First-principles data

Q: What does r2SCAN on HSE06 geometries give for a C_i-O_i pair in diamond cubic silicon (charge +1, spin 1/2, about Cs symmetry, nucleus: Si with 1 O at 1.77 Å, 1 C at 1.82 Å and 3 Si at 2.32 to 2.59 Å, 1.82 Å from the atom with the most spin, mean of 2 alike) (remark: sensitive to the k-mesh)?
A: The net unpaired spin inside the atomic Voronoi polyhedron is 0.009 electrons.